Within PBEsol, the (010) surface of La2Fe2Al2C [C2/m] (10.5 Å film) is found to have a surface energy γ of 1.7 J/m².
The (10-11) surface of V2Mo3 [R-3m] (7.2 Å film) was studied in PBEsol, where its surface energy γ equals 3.5 J/m².
Within r²SCAN+SOC, the (11-20) surface plane of scandium zirconium phosphide ScZrP2 [R-3m] (t_film = 3.7 Å) (remark: doubtful: it includes the strain energy of another functional's geometry) is found to have a surface energy γ of 1.5 J/m².
The (110) surface plane of Ca-Au-In compound Ca4Au5In [P4/mmm] (t_film = 7.6 Å) was studied in r2SCAN, where its surface energy γ equals 0.6 J/m².
The (110) surface of La6Co2N [C2/m] (3.7 Å film) was studied in PET-OMAD-S (machine-learned potential), where its surface energy γ equals 0.8 J/m².
In experiments on Co (Fm-3m), the mean surface energy is 2.282 J/m² (high temperature, near melting point). The (0001) surface of Co [P6/mmm] (3.2 Å film) was studied in HSE06 (remark: doubtful: it includes the strain energy of another functional's geometry), where its surface energy γ equals 1.6 J/m².
The (110) surface plane of La-Ni-Zn compound LaNi3Zn2 [Cmcm] (t_film = 12.2 Å) was studied in WC (remark: doubtful: it includes the strain energy of another functional's geometry), where its surface energy γ equals 1.7 J/m².
Within HSE06, the (100) surface of GaB2P3 [Imm2] (5.1 Å film) is found to have a surface energy γ of 1.3 J/m².
Within LDA, the (100) surface of SrNiSi3 [I4mm] (10.4 Å film) (remark: doubtful: it includes the strain energy of another functional's geometry) is found to have a surface energy γ of 1.2 J/m².
The (100) surface plane of beryllium zinc sulfide BeZnS2 [Pna21] (t_film = 6.2 Å) was studied in HSE06, where its surface energy γ equals 0.5 J/m².
Within HSE06, the (010) surface plane of tantalum vanadium tungsten silicide TaVWSi6 [Fmm2] (t_film = 11.9 Å) (remark: doubtful: it includes the strain energy of another functional's geometry) is found to have a surface energy γ of 2.3 J/m².
The (010) surface plane of Ru-Co-Ni compound Ru3CoNi2 [Cm] (t_film = 6.5 Å) was studied in MACE-MPA-0 (machine-learned potential), where its surface energy γ equals 2.6 J/m².
Within PBEsol, the (110) surface plane of ZrNH [F-43m] (t_film = 5.3 Å) is found to have a surface energy γ of 1.6 J/m².
The (10-10) surface plane of Pd-Au-Ga compound Pd3Au3Ga2 [P-62m] (t_film = 18.3 Å) was studied in r2SCAN, where its surface energy γ equals 1.2 J/m².
Within HSE03+SOC, the (110) surface plane of ordered W0.5Mo0.5Al [P4mm] (t_film = 11.4 Å) (remark: doubtful: it includes the strain energy of another functional's geometry) is found to have a surface energy γ of 2.0 J/m².
Within r2SCAN, the (101) surface plane of zirconium telluride Zr5Te4 [I4/m] (t_film = 3.6 Å) is found to have a surface energy γ of 1.1 J/m².